{"compound": "O6Ti2V", "space_group": "P42/mnm, no. 136", "system": "neutral missing O atom (site 1 of 2), 36-atom cell", "method": "OFR2", "M_tot per cell [μ_B]": 6, "highest spin magnetic moment among all atomic sites [μ_B]": 1.328}
{"compound": "C4LaN8RbSi", "space_group": "I-4, no. 82", "system": "neutral missing N atom (3-fold site), 30-atom cell", "method": "r2SCAN+rVV10", "M_tot per cell [μ_B]": 1, "highest spin magnetic moment among all atomic sites [μ_B]": 0.180}
{"compound": "BaLa2FeS5", "space_group": "I4/mcm", "system": "neutral La vacancy, 36-atom cell", "method": "r2SCAN", "M_tot per cell [μ_B]": 19, "highest spin magnetic moment among all atomic sites [μ_B]": 3.563}
{"compound": "L12 GeMn3", "space_group": "Pm-3m, no. 221", "system": "Mn-site Sn, 1 in 24", "method": "r2SCAN", "remark": "doubtful", "M_tot per cell [μ_B]": 73.01}
{"compound": "γ-GaSe", "system": "Se-site Mo (site 2 of 2), 1 in 14", "method": "B1WC", "M_tot per cell [μ_B]": 2, "highest spin magnetic moment among all atomic sites [μ_B]": 1.816}
{"compound": "ordered In0.375Ga0.625Se", "space_group": "P3m1, no. 156", "system": "neutral missing Ga atom (site 3 of 5), 64-atom cell", "method": "SCAN+rVV10", "remark": "doubtful: the moment doesn't fit the electron count, so bands are partly filled on this k-mesh", "M_tot per cell [μ_B]": 0.805, "highest spin magnetic moment among all atomic sites [μ_B]": 0.068}
{"compound": "K3NaZn2Sn2", "space_group": "Pm", "system": "neutral K vacancy (site 3 of 3), 32-atom cell", "method": "LDA", "remark": "doubtful", "M_tot per cell [μ_B]": 0.301, "highest spin magnetic moment among all atomic sites [μ_B]": 0.091}
{"compound": "AgS2Y", "space_group": "P-421m, no. 113", "system": "neutral missing Y atom, 32-atom cell", "method": "r2SCAN", "remark": "doubtful: the moment doesn't fit the electron count, so bands are partly filled on this k-mesh", "M_tot per cell [μ_B]": 2.219, "highest spin magnetic moment among all atomic sites [μ_B]": 0.165}
{"compound": "As5Ga2In4P", "space_group": "Pmm2, no. 25", "system": "neutral missing As atom (site 5 of 5), 24-atom cell", "method": "PBEsol", "remark": "doubtful", "M_tot per cell [μ_B]": 0.399, "highest spin magnetic moment among all atomic sites [μ_B]": 0.036}
{"compound": "calcium titanate-type Al2MgO4", "system": "O-site As (next to 4 Al), 1 in 40", "method": "vdW-DF-cx", "M_tot per cell [μ_B]": 1, "highest spin magnetic moment among all atomic sites [μ_B]": 0.361}
{"compound": "AsGa2In2Sb3", "space_group": "P3m1, no. 156", "system": "As-site Te, 1 in 4", "method": "HSE06", "remark": "doubtful", "M_tot per cell [μ_B]": 0.000, "highest spin magnetic moment among all atomic sites [μ_B]": 0.000}
{"compound": "wolframite-type GaO4Ta", "system": "Ga-site Pt, 12.5% Pt", "method": "PBEsol", "M_tot per cell [μ_B]": 1, "highest spin magnetic moment among all atomic sites [μ_B]": 0.462}